Computed values

Q: What does DFT (r2SCAN) give for interstitial Pd in CaAl2O4 (P21/c)?
A: The binding energy Eb of one inserted Pd atom is -2.77 eV, the change in cell volume induced by one extra palladium atom is 8.6 Å^3 and the change in total magnetic moment of the cell on adding one Pd atom is 0.00 μ_B.

Task: estimate the DFT (r2SCAN) result for Pd at an interstitial site (Pd_i) in orthorhombic Zr2BN (Cmcm) (remark: with one B atom pushed out of its site, with the framework broken).
Answer: binding energy Eb of one inserted Pd atom -3.22 eV

Q: What does DFT (r2SCAN) give for interstitial Pd in D022 TiAl3 (I4/mmm) (remark: with the framework broken)?
A: The binding energy Eb of one inserted Pd atom is -0.49 eV.